First-principles data

## InGaZnO4 in a low-density amorphous state at 5.24 g/cm³, Ga atom (bonded to 4 O at 1.77 to 1.93 Å), quenched, defect-free, sample ID 1
r²SCAN with semicore states results
remark: such values missed their lab check; a learned potential made the glass; the sign means little, as η is near 1
quadrupole coupling C_Q of ⁷¹Ga: 23.6 MHz